Crystal, Case, Theory, Remark, Energetically favored charge state with E_F at the VBM of silicon [e], Stable defect charge at the n-type limit of the Si gap (E_F = E_CBM) [e]
interstitial H defect in the near-interface region of model 2 of the SiO2/Si(001) stack, "d = 7.0 Å into Si from interface 2, 2-fold Si coordination for q = +1, 1-fold for q = -1", HISS, one site in one model; shallow levels aren't counted; its depth differs with its charge, 1, -1
a Si vacancy near the interface of HfO2/SiO2 on Si(110), "4.4 Å into the Si from interface 1, the upper (110) face of Si against SiO2, at a site bonded to 4 Si", HISS, one site in one model; shallow levels aren't counted; a nearby site is lower; a lower state of another sort isn't counted, 1, -2
interstitial H near the Si3N4/Si(001) interface, "distance to interface 1 = 0.4 Å, in a-Si3N4, CN(N) = 1 at q = +1, CN(Si) = 1 at q = -1", HSE06, one site in one model; shallow levels aren't counted; its depth differs with its charge, 1, -1